DFT results

When Al(H₂PO₂)₃ [C2/c] is calculated with r²SCAN, the electron effective mass is 0.99 m_0.

When SrCr(PO₄)₂ [C2/m] is calculated with r2SCAN+U, the electron effective mass is 1.40 m_0.

When Li4FeIrO6 [C2] is calculated with r2SCAN+U, the electron effective mass is 4.30 m_0.

We ran r2SCAN+U on TlMo(AsO₄)₂ [P-1] and found that its electron effective mass is 3.60 m_0.

When SrBiF5 [Pbcm] is calculated with r²SCAN, the electron effective mass is 0.88 m_0.

We ran r2SCAN+rVV10 on C12H24N3O12Tb [R3] and found that its electron effective mass is 10.00 m_0.

We ran r2SCAN+rVV10 on C₄H₆PtS₆ [P2₁/c] and found that its electron effective mass is 1.70 m_0.

We ran r²SCAN on BaCu₄SeS₂ [P4/mmm] and found that its electron effective mass is 0.36 m_0.

When ZnSnTeO₆ [P-31c] is calculated with r²SCAN, the electron effective mass is 0.27 m_0.

We ran r2SCAN+rVV10 on C₁₆H₂₄Br₂O₈ [P-1] and found that its electron effective mass is 7.80 m_0.

When Rb3Pu(PO4)2 [C2/m] is calculated with r²SCAN, the electron effective mass is 19.00 m_0.

We ran r2SCAN+rVV10 on CsAsP₂Se₇ [C2] and found that its electron effective mass is 0.49 m_0.

When Cs₂LiRhCl₆ [P-3m1] is calculated with r2SCAN+rVV10, the electron effective mass is 2.50 m_0.

When RhSbSe₄ [C2/m] is calculated with r2SCAN+rVV10, the electron effective mass is 1.80 m_0.

We ran r²SCAN on BiCdO₃ [R3] and found that its electron effective mass is 2.10 m_0.

When NaPb₂BiCl₈ [P2/m] is calculated with r2SCAN+rVV10, the electron effective mass is 1.40 m_0.